compound	functional	remark	Allen-Feldman thermal conductivity at 300 K [W/(m K)]	thermal diffusivity at 300 K [mm²/s]
amorphous Si55N28C12H5 at 2.424 g/cm³	r²SCAN+rVV10	a learned potential made the glass; this method failed its lab check; its conductivities tend to be low	0.881	0.490